Simulation summary

[DFT-r2SCAN] NiCu₃ (R-3m): Im ε_inter at ħω = 0.5 eV = 61, Im ε_inter at ħω = 0.75 eV = 43, Im ε_inter at ħω = 1 eV = 29, Im ε_inter at ħω = 1.25 eV = 21, Im ε_inter at ħω = 1.5 eV = 17, Im ε_inter at ħω = 2 eV = 15
[DFT-r2SCAN] ScZnSi (P6₃/mmc): Im ε_inter at ħω = 0.5 eV = 24, Im ε_inter at ħω = 0.75 eV = 23, Im ε_inter at ħω = 1 eV = 19, Im ε_inter at ħω = 1.25 eV = 21, Im ε_inter at ħω = 1.5 eV = 25, Im ε_inter at ħω = 2 eV = 20
[DFT-r2SCAN] cubic Laves phase UOs₂: Im ε_inter at ħω = 3 eV = 22, Im ε_inter at ħω = 5 eV = 12
[DFT-r2SCAN] ZrAu5 (C2/m): Im ε_inter at ħω = 3 eV = 18, Im ε_inter at ħω = 5 eV = 8.1
[DFT-r2SCAN] Zr₄Ru₅Sn (P4/mmm): Im ε_inter at ħω = 0.5 eV = 31, Im ε_inter at ħω = 0.75 eV = 43, Im ε_inter at ħω = 1 eV = 31, Im ε_inter at ħω = 1.25 eV = 27, Im ε_inter at ħω = 1.5 eV = 27, Im ε_inter at ħω = 2 eV = 20
[DFT-r2SCAN] Sr₂Rh₅Zn₁₂ (R-3m): Im ε_inter at ħω = 0.5 eV = 111, Im ε_inter at ħω = 0.75 eV = 57, Im ε_inter at ħω = 1 eV = 34, Im ε_inter at ħω = 1.25 eV = 30, Im ε_inter at ħω = 1.5 eV = 24, Im ε_inter at ħω = 2 eV = 16
[DFT-r2SCAN] Pt₆Cu₅Au (Immm): Im ε_inter at ħω = 3 eV = 12, Im ε_inter at ħω = 5 eV = 4.8
[r²SCAN+rVV10] Y₄AlSe₂ (Cmcm): Im ε_inter at ħω = 3 eV = 6.5, Im ε_inter at ħω = 5 eV = 6.0
[DFT-r2SCAN] Mn₂RhGe (F-43m): Im ε_inter at ħω = 3 eV = 16, Im ε_inter at ħω = 5 eV = 7.8
[DFT-r2SCAN] Ir₈In (I4/mmm): Im ε_inter at ħω = 0.5 eV = 185, Im ε_inter at ħω = 0.75 eV = 147, Im ε_inter at ħω = 1 eV = 73, Im ε_inter at ħω = 1.25 eV = 49, Im ε_inter at ħω = 1.5 eV = 44, Im ε_inter at ħω = 2 eV = 35
[DFT-r2SCAN] BaAg2In6 (P4/mmm): Im ε_inter at ħω = 3 eV = 9.6, Im ε_inter at ħω = 5 eV = 1.8
[r²SCAN+rVV10] Y₄As₂PTe (P2/m): Im ε_inter at ħω = 0.5 eV = 2.2, Im ε_inter at ħω = 0.75 eV = 0.74, Im ε_inter at ħω = 1 eV = 0.26, Im ε_inter at ħω = 1.25 eV = 0.21, Im ε_inter at ħω = 1.5 eV = 2.0, Im ε_inter at ħω = 2 eV = 5.3